Calculated properties

Formula & Symmetry & Case & Method & Remark & Formation enthalpy [eV/atom] & experiment \\
\hline
NiAuMgZn & P4/mmm & SL with (m, n) = (2, 2) & MACE-MPA-0 (machine-learned potential) & - & -0.3 & - \\
RhNiCu & Imm2 & - & PET-OMat-S (machine-learned potential) & - & 0.1 & - \\
LiAuB$_2$C$_2$ & P$\bar{3}$m1 & - & rVV10 & - & 0.0 & - \\
BAlAs$_2$ & P3m1 & - & PBEsol & - & 0.0 & - \\
ordered W$_{0.5}$Mo$_{0.5}$SeS & P$\bar{6}$m2 & SL with (m, n) = (4, 4) & PBE & doubtful: it includes the strain energy of another functional's geometry & -0.7 & - \\
alpha-ZrSi & Pnma & - & PET-OMat-S (machine-learned potential) & - & -0.9 & formation enthalpy -0.802 eV/atom (FeB type, 298 K) \\
Ni$_3$SeS & P3 & SL with (m, n) = (3, 3) & PBE & doubtful: it includes the strain energy of another functional's geometry & -0.3 & - \\
NiCoSi & Pnma & - & PET-OMat-S (machine-learned potential) & - & -0.5 & - \\
ordered Mg$_{0.5}$Cd$_{0.5}$S & I$\bar{4}$2d & - & revPBE & - & -1.1 & - \\
Fe2MnCoPd2Ni2 & Pmmm & 1 + 1 superlattice & MACE-MPA-0 (machine-learned potential) & - & 0.0 & - \\
ScInAlGaO$_6$ & R3 & SL with (m, n) = (1, 1) & MACE-MPA-0 (machine-learned potential) & - & -2.6 & - \\
ordered Sn$_{0.25}$Si$_{0.5}$Ge$_{0.25}$O$_2$ & P$\bar{4}$m2 & SL with (m, n) = (2, 2) & SevenNet-l3i5 (machine-learned potential) & - & -2.1 & - \\
scandium orthotantalate & Cmmm & - & PBE & - & -3.1 & - \\
ordered Hf$_{0.5}$Ti$_{0.5}$NbCN & P3m1 & SL with (m, n) = (1, 1) & r2SCAN & - & -1.2 & - \\
NbSSe & Cm & - & LDA & doubtful: it includes the strain energy of another functional's geometry & -1.1 & - \\
bismuth scandium oxide & R3m & - & MACE-MPA-0+D3(BJ) (machine-learned potential) & - & -2.6 & - \\